Calculations on the surface reaction SiHOC(CH3)(CHC(CH3)(O))(ads) → SiOC(CH3)(CHC(CH3)(O))(ads) + H(ads) on CsCl-type RuSi(110) with Ru/Si termination with rev-vdW-DF2 (remark: not checked against measurements) yield a reaction energy (each species adsorbed separately) of 0.38 eV.

With RPBE//rev-vdW-DF2, we obtain for c-[CCCHCHCHCH]* + O* → c-[CCCCHCHCH]* + OH* on Ir(211) (remark: not checked against measurements) a reaction energy (each species adsorbed separately) of 0.09 eV.

Calculations on C interstitial migration in IrSi [Pnma, orthorhombic] with PBEsol on rescaled r2SCAN geometries (remark: not checked against measurements) yield a migration barrier for diffusion within the (100) plane (without zero-point energy) of 1.47 eV and a migration barrier for diffusion within the (100) plane (with zero-point energy from r2SCAN) of 1.45 eV.

With hybrid DFT (HSE06), we obtain for interstitial W in zinc-blende AlAs [F-43m] (remark: a lower state may be missing; a charge may not be stable; this method missed its lab check) a highest stable charge of 3 e.

With RPBE on rescaled r2SCAN geometries, we obtain for a free-standing 0.45 nm diameter [110] nanowire of Nb [Im-3m] (4 atoms per repeat, 300 K, current along the wire) (remark: not checked against measurements; the k-mesh may miscount a channel; run without spin, though it may be magnetic) a ballistic conductance (Fermi level shifted by -0.2 eV) of 5.92 G₀, a ballistic conductance (Fermi level shifted by -0.1 eV) of 5.95 G₀, a ballistic conductance (Fermi level shifted by +0.1 eV) of 4.71 G₀ and a ballistic conductance (Fermi level shifted by +0.2 eV) of 3.99 G₀.

With rev-vdW-DF2 with HSE06 band edges, we obtain for a substitutional P impurity at the Al site in sapphire (Al2O3) (μ_i = μ_i(pure element) for every species) (remark: not checked against measurements) a formation energy with Fermi level in mid gap of 6.20 eV and a most stable charge with Fermi level in mid gap of 2 e.

Calculations on diffusion of the Si self-interstitial along the coincidence interface of Si-terminated CoSi2(111) with two sheets of graphene (surface cell ratio 3:7, relative rotation 10.9°, residual graphene strain 0.1% / 0.1%) with r2SCAN+rVV10 (remark: the same calculation in r2SCAN missed its lab check; an idealized interface; the defect's lowest form includes an antisite, and might come apart) yield a migration barrier (along [-101]) of 1.75 eV, a migration barrier (along [1-21]) of 1.75 eV, a migration barrier in the easiest direction minus the bulk's of -1.35 eV and a migration barrier in the easiest direction minus the bulk's, plus the segregation energy of -3.11 eV.

Calculations on Cu_i in amorphous Al2SiO5 (q = 0, mean over supercells) with HSE06 on r2SCAN geometries (remark: not checked against measurements; a learned potential made the glass; charge or spin leaves the guest in some cells; an electronic state is unsure) yield a barrier to migrate 10 Å from its lowest site of 1.42 eV.

Calculations on the surface reaction CH2CCHCCH_ads → CH2CCHC_ads + CH_ads at the Ni/Si-terminated (111) surface of NiSi with r2SCAN+rVV10//rev-vdW-DF2 (remark: the same calculation in rev-vdW-DF2 missed its lab check; the saddle has no imaginary mode on a rigid slab; a much lower path may exist) yield an activation barrier from the adsorbed reactant of 2.06 eV and an energy of the transition state relative to the gas-phase reactant of -2.81 eV.

With r2SCAN+rVV10, we obtain for the reaction [C5H7O2]* + Mo(NMe2)4 → NMe2* + [C5H7O2]Mo(NMe2)3* (Mo(NMe2)4 = tetrakis(dimethylamido)molybdenum) at a full inhibitor layer of acetylacetone (enol) (bound by Hacac → C5H7O2* + ½ H2; 3.4 per nm²), less one molecule per cell, on bare TiN(100) slab (1.78 nm² supercell) (remark: an unconfirmed saddle; other bonds change too) a reacting Mo-O distance at the transition state of 2.07 Å, a reacting N-Ti distance at the transition state of 2.57 Å and a reacting Mo-N distance at the transition state of 2.28 Å.

With r2SCAN+rVV10, we obtain for pseudomorphic Zn on Ag(111) (3 monolayers) a work function of 4.52 eV, a shortest distance from the first layer to substrate Ag of 2.72 Å, a Bader charge per atom of the first layer of 0.12 e and a magnitude of the top layer's Hirshfeld spin moment per atom of 0.00 μB.

Calculations on the initial uptake of tetrakis(dimethylamido)hafnium after the inhibitor methoxytrimethylsilane (100 Pa; a layer with a one-molecule gap in each cell wherever it stays) on clean ruthenium (0001) versus OH-terminated amorphous HfO2 (6.7 OH/nm²) (P_prec = 10 Pa) with transition-state theory on rev-vdW-DF2//r2SCAN+rVV10 (no better than guessing on published processes) (remark: this method missed its lab check on sticking probabilities; first steps on ideal surfaces, not a film's selectivity; one patch of a glass that a learned potential made; this approach missed its lab check on selectivity; uptake on HfO2 is rough; uptake on Ru(0001) is rough) yield a log10 of the uptake rate on Ru(0001) over that on HfO2 (150 °C) of -1.4, a log10 of the uptake rate on Ru(0001) over that on HfO2 (250 °C) of -3.2 and a log10 of the uptake rate on Ru(0001) over that on HfO2 (350 °C) of -4.2.

With ωB97M-V//ωB97X-D3(BJ), we obtain for gaseous AlMe2(NHMe) (name: dimethyl(methylamido)aluminium) (remark: not checked against measurements) an adiabatic ionization energy of 8.20 eV.

With r2SCAN on r2SCAN+rVV10 geometries, we obtain for reacted XeF2 (split into Xe (with no bond to the surface) and 2 × F (on Ge)) on pristine p(2×2)-reconstructed Ge(100) with buckled dimers (adsorbed at a surface density of 0.78 × 10¹⁴ per cm²) (remark: other products may be lower) a shift of the vacuum level by the adsorbate (relative to the adsorbate-free surface) of 0.30 eV.

Calculations on the reaction Ti(acac)2* + Hacac(g) → Ti(acac)3* + H* (on O) at a top Ti atom (originally bonded to 5 O) on adsorbate-free anatase TiO2(101) (1.55 nm² surface cell) with rev-vdW-DF2//r2SCAN+rVV10 (remark: not checked against measurements; a state may be metastable; crowded by its periodic images) yield a reaction energy of the ligand's uptake of -0.54 eV.

Calculations on gaseous YH2(OH)⁻ (doublet, anion of: dihydrido(hydroxo)yttrium) with ωB97X-D3(BJ) yield a Hirshfeld charge on the Y atom of -0.03 e, a Hirshfeld charge on each lone H on the central Y of -0.31 e, a Hirshfeld charge on the hydroxo ligand of -0.35 e, a Hirshfeld spin population on the Y atom of 0.95, a Hirshfeld spin population on each lone H on the central Y of 0.02 and a Hirshfeld spin population on the hydroxo ligand of 0.01.

With r2SCAN+rVV10, we obtain for the band of the C-H stretch of CH bonded to three C (4 modes per cell) at the reacting site before the step C-H* + SiMe3(NMe2) → C-SiMe3* + HNMe2 on diamond (111) face with all top-layer carbon atoms singly terminated by hydrogen (cell area 0.9 nm²) a mean length of the stretching bonds of 1.106 Å and a Cartesian force constant between the bond's two atoms (along the bond) of 26.5 eV/Å².

With LDA on r2SCAN+rVV10 geometries, we obtain for the 180-degree domain wall on (11-20) in R3c-phase LiNb0.750Ta0.250O3 (the Y wall, one random arrangement of 220 sites) (remark: not checked against measurements) a wall energy of 104 mJ/m² and a mean barrier for the wall to move one step, held flat of 26 mJ/m².

With RPBE//r2SCAN+rVV10, we obtain for the etch step (*CH2)(*O)2SiF + HF(g) → (*CH2)(*O)SiF2 + *OH (HF breaking the Si-O back bond; CH2 in place of one of the site's O neighbours) on hydroxylated α-cristobalite SiO2(101) (4.9 OH/nm², single silanols) (1.63 nm² surface cell) (remark: r2SCAN+rVV10 missed its lab check on barriers) an activation barrier (from the adsorbed state) of 1.68 eV, a transition-state energy (relative to the separated reactants) of 1.26 eV and a reverse barrier of 0.80 eV.

With DFT (r2SCAN), we obtain for an O atom (bonded to 4 In; 3.91 Å from the defect) at interstitial H (charge -1; as H on metal; nearest metals In at 1.9 Å, In at 1.9 Å, In at 2.7 Å, In at 2.7 Å and In at 3.4 Å) in amorphous In2O3 (remark: not checked against measurements; a learned potential made the glass; usually not the lowest form at this charge; includes a lasting rearrangement of the glass; without the cell's charged background, about 0.2 eV higher per unit of positive charge; with the core hole its sign may differ) an initial-state O 1s binding-energy shift (relative to its element's mean in the defect-free film) of 0.38 eV and an initial-state O 1s binding-energy shift (relative to the same atom without the defect) of -0.10 eV.

Calculations on the vapor-phase elimination of atomic O from RuO2Cl2 to give RuOCl2 with PBE0-D3(BJ)//ωB97X-D3(BJ) (remark: not checked against measurements; a ground state's spin is unsure) yield a bond dissociation energy at 0 K of 3.60 eV.

With ωB97M-V//ωB97X-D3(BJ), we obtain for gaseous CF3 (name: trifluoromethyl radical) an adiabatic ionization energy of 8.91 eV and an adiabatic electron affinity of 1.84 eV.

With r2SCAN+rVV10 + spin-orbit coupling, we obtain for F on Se's site in free-standing monolayer WSSe (Janus 2H) (remark: such values missed their lab check) a transition level above valence band (+1/0) of 0.62 eV, a transition level below conduction band (+1/0) of 0.96 eV, a transition level relative to the vacuum level (+1/0) of -4.81 eV, a transition level above valence band (0/-1) of 1.61 eV, a transition level below conduction band (0/-1) of -0.03 eV and a transition level relative to the vacuum level (0/-1) of -3.82 eV.

Calculations on one Ge-for-Si substitution 4.1 Å deep in NbSi2(10-12) with Si termination with rev-vdW-DF2 yield a height of Ge above the clean surface's top atoms of -4.12 Å, a displacement of Ge from the lattice site of 0.03 Å, a distance from Ge to the nearest Si of 2.61 Å, a distance from Ge to the nearest Nb of 2.61 Å, a Bader charge of Ge of -0.45 e and a largest displacement of a host atom of 0.04 Å.

Calculations on atomic O adsorbed on Sc/Si-terminated ScSi(010) (axes c < a < b) with RPBE//rev-vdW-DF2 (remark: the same calculation in rev-vdW-DF2 missed its lab check; the program warned about an electronic state) yield a formation energy (against H2O(g) and H2(g)) of -1.31 eV.

With harmonic transition-state theory on optB88-vdW//rev-vdW-DF2, we obtain for the reaction CH2CHC(O)CHCHC* + O* → CH2CHC(O)CHCC* + OH* on the Rh(211) surface (remark: the same calculation in rev-vdW-DF2 missed its lab check on barriers) a log10 of the forward rate constant in s⁻¹ (200 °C, per site at unit coverages) of -0.3, a log10 of the forward rate constant in s⁻¹ (300 °C, per site at unit coverages) of 2.1, a log10 of the forward rate constant in s⁻¹ (400 °C, per site at unit coverages) of 3.7 and a log10 of the backward rate constant in s⁻¹ (300 °C, per site at unit coverages) of 2.1.

Calculations on an O atom (bonded to 3 In and 1 Zn; 3.79 Å from the defect) at interstitial H (charge +1; as a hydroxyl; nearest metals In at 2.4 Å, In at 2.6 Å, Ga at 2.7 Å, In at 3.1 Å and In at 3.3 Å) in amorphous oxide with a metal composition of In:Ga:Zn = 2:2:1 with DFT (r2SCAN) (remark: such values missed their lab check; a learned potential made the glass; includes a lasting rearrangement of the glass) yield a quadrupole coupling C_Q of ¹⁷O of -1.79 MHz and a field-gradient asymmetry η of 0.69.

Calculations on an O atom (bonded to 4 Zn; 2.75 Å from the defect) at interstitial H (charge -1; as H on metal; nearest metals Zn at 1.7 Å, Zn at 1.8 Å, Zn at 2.7 Å, Zn at 3.1 Å and Zn at 3.2 Å) in amorphous oxide with a metal composition of In:Ga:Zn = 5:1:6 with DFT (r2SCAN) (remark: not checked against measurements; a learned potential made the glass; usually not the lowest form at this charge; without the cell's charged background, about 0.2 eV higher per unit of positive charge; with the core hole its sign may differ) yield an initial-state O 1s binding-energy shift (relative to its element's mean in the defect-free film) of 0.45 eV and an initial-state O 1s binding-energy shift (relative to the same atom without the defect) of -0.10 eV.

With PBE0-D3(BJ)//ωB97X-D3(BJ), we obtain for gaseous Ni(N2) (name: (dinitrogen)nickel) an electronic energy of the triplet relative to the singlet of 0.26 eV.

Calculations on BHF* dissociation to BF* + H* at the (111) surface of molybdenum with harmonic transition-state theory on rev-vdW-DF2 (remark: this method missed its lab check on barriers) yield a log10 of the forward rate constant in s⁻¹ (200 °C) of 12.1, a log10 of the forward rate constant in s⁻¹ (300 °C) of 12.3, a log10 of the forward rate constant in s⁻¹ (400 °C) of 12.5 and a log10 of the backward rate constant in s⁻¹ (300 °C, per site at unit coverages) of 9.2.

With ωB97X-D3(BJ), we obtain for gaseous ReMe3 (name: trimethylrhenium) a Re-C distance (center to ligand) of 2.038 Å, a smallest C-Re-C angle of 113 degrees and a largest C-Re-C angle of 120 degrees.

Calculations on V_O near the a-HfO2/a-InGaZn4O7 interface (site with 1 Ga, 1 Hf and 1 Zn neighbors in amorphous InGaZn4O7, 0.6 Å away from interface 1) with DFT (r2SCAN) (remark: one site in one model; a nearby site is lower; a lower state of another sort isn't counted; includes a wider rearrangement of the stack; not converged with the cell's size; a lower structure may be missing; the same calculation in HSE06 missed its lab check) yield an effective correlation energy U (charge +1) of -0.69 eV.